First-principles data

Formula, Space group, Case, Method, Remark, Substitution energy [eV]
chalcopyrite CuAlTe2, -, "Ga substitutional on Cu (GaCu), 1 of 10 replaced", PBEsol+D3, doubtful: it includes the strain energy of another functional's geometry, 1.0
CdZn3Se3Te, R3m, "Ga substituting for Cd, 1 in 4", PET-MAD-S 1.6 (machine-learned potential), -, 0.5